- VRuTaO6 [P42nm]: PET-OMat-S (machine-learned potential) volume 11.3 A^3/atom
- rhombohedral HgMg3S2Te2 [R3m]: GGA-PBEsol volume 28.0 A^3/atom